According to HSE06, cubic RbNaMnH6 [F-43m] (in the KNaMnH6 lattice) has a largest spin moment on one atom of 3.227 μB.